{"formula": "CoRh2O4", "sg": "Fd-3m", "case": "at 4 GPa", "xc": "DFT (PBE)", "volume per atom [Å3/atom]": 11.0}